According to optB88-vdW, AgCuS2SiTe2Zn (C2, no. 5) has a DOS within ~0.4 eV of EF of 0.070 states/eV per atom.